DFT results

[transition-state theory on r²SCAN+rVV10] amorphous SiO2 with 4.1 OH per nm², reaction O-H* + Ru(EtCp)(dmpd) → O-Ru(EtCp)* + Hdmpd (Ru(EtCp)(dmpd) = (2,4-dimethylpentadienyl)(ethylcyclopentadienyl)ruthenium) at a full inhibitor layer of acetic acid (bound by AcOH + OH* → C2H3O2* + H2O; 3.4 per nm²), less one molecule per cell,, 1.45 nm² cell, gas at 10 Pa (remark: not checked against measurements; one patch of a glass that a learned potential made; the slab has a lower form; with estimated vibrations): log10 of the rate constant of desorption of the gaseous product in s⁻¹ (250 °C) = 6.7, log10 of the reaction probability per collision (250 °C) = -11.9